First-principles data

Within GLLB-SC, Hf2GeSi3N8 (Pm, #6) (remark: doubtful) is found to have a hole mass (harmonic mean over directions) of 2.846 m_e.

Within PBE, a neutral O vacancy defect (site 1 of 2) in barium strontium hafnium oxide (BaSrHf2O6) (Cmmm, #65) (30-atom cell, from the pure elements) is found to have a formation energy of 6.54 eV.